Calculated properties

CdHg3Mg2O6 (P1) | GGA-PBEsol | cell volume per atom: 15.2 Å3/atom
CdTe (Pnma), (001) surface, 11.5 Å film | GGA-PBEsol | electron affinity (EA): 4.08 eV [observed: CdTe (F-43m): electron affinity = 4.28 eV (p-type)]
cubic perovskite strontium nickelate | GGA-PBEsol | degree of spin polarisation around EF: -35.30 %
Pt2NiCuAl6 (Cm) | HSE06 hybrid DFT | N(E) within ~0.2 eV of EF: 0.175 states/eV per atom
mercury(II) cyanamide (HgCN2) (C2/m, #12) | GGA-PBEsol | Hill shear modulus: 11.69 GPa | VRH-averaged elastic modulus E: 33.59 GPa | Poisson's ratio (Hill): 0.437 | polycrystalline P-wave velocity: 3.821 km/s | shear sound speed (polycrystalline): 1.277 km/s | Debye characteristic temperature from elastic data: 179.7 K
TiNb5Mo6 (Immm, #71), neutral V(Nb) (site 3 of 3), 24-site supercell, all Δμ = 0 relative to the elemental phases | GGA-PBEsol | defect formation energy: 4.54 eV
iridium(III) sulfide (Ir2S3) (Pbcn, #60), (0 1 0) face, 9.0 Å thick film | vdW-DF2 | ionization potential: 5.30 eV
Ga2Se2Te (I4_1md, #109), Sn(Te), site fraction 1/8 | GGA-PBEsol (remark: doubtful) | calculated maximum bandgap in the neighbourhood of the Fermi energy: 0.611 eV
SmCoSb2 (P4/nmm), neutral Co vacancy, 32-atom cell | GGA-PBEsol | average outward breathing displacement of the defect's nearest neighbours: -0.147 Å | largest displacement of a host atom: 0.175 Å
Ba2ZnO3 (C2/c, #15), Mn(Zn), site fraction 1/4 | r2SCAN+rVV10 | calculated maximum bandgap in the neighbourhood of the Fermi energy: 2.026 eV | calculated electronic gap between occupied and empty levels: 2.026 eV
Ni3Al3Ga (R-3m, #166) | BLYP | calculated VBM–CBM gap: 0.00 eV
CaMnCl4, Ga(Mn) in a sheet, site fraction 1/6 | r2SCAN meta-GGA | total magnetization of the cell: 26 μB | largest on-site spin moment: 4.588 μB
foordite tin niobate, (0 0 1) face, 11.1 Å thick film | r2SCAN meta-GGA | calculated minimum direct band gap: 2.472 eV
LaPbSbO6 (P312), (11-20) surface, 8.2 Å film | r2SCAN meta-GGA | ionization potential: 7.05 eV
ScAgGa (Immm, #71), (1 0 0) face, 8.9 Å thick film | HISS | WF: 4.40 eV
PtGeTe (Pca2_1, #29), neutral Te(Ge), 24-site supercell, all Δμ = 0 relative to the elemental phases | HSE06 hybrid DFT (remark: doubtful: it includes the strain energy of another functional's geometry) | defect formation energy: 1.30 eV
InGa2AlAs4 (I-42m, #121) | r2SCAN meta-GGA | a-axis lattice constant: 5.780 Å | lattice constant c: 11.54 Å
In5GaP5Sb (Pmm2, #25), neutral V(P) (site 4 of 5), 24-atom host supercell | DD-RSH-CAM (remark: doubtful) | total magnetization of the cell: 0.250 μB | largest on-site spin moment: 0.029 μB
YCoSi (P4/nmm, #129) | PET-OMat-S (machine-learned potential) | C44: 58.25 GPa | Poisson's ratio (Hill): 0.242 | polycrystalline P-wave velocity: 5.417 km/s | shear sound speed (polycrystalline): 3.159 km/s | Debye characteristic temperature from elastic data: 402.6 K
Zr5Te4 (I4/m, #87), (1 0 1) face, 14.3 Å thick film | HSE06 hybrid DFT | calculated VBM–CBM gap: 0.00 eV
HfZr2TiC2N2 (C2/m, #12) | GGA-PBEsol | cell volume per atom: 11.5 Å3/atom
Y6SbTe3S2 (C2/m, #12), neutral V(Y) (site 1 of 2), 36-atom host supercell | DFT-LDA | N(E) within ~0.4 eV of EF: 0.399 states/eV per atom
Ta7Ir6 (R-3m, #166), (10-11) face, 13.4 Å thick film | HSE06 hybrid DFT | calculated VBM–CBM gap: 0.00 eV
K2NaCdF6 (I4/m), Hg substituting for Cd, 1 in 4 | r2SCAN+SOC | N(E) within ~0.4 eV of EF: 0.526 states/eV per atom